RuHfCa2O6 (space group No. 12) by GGA-PBEsol => average volume per atom 12 Å³ per atom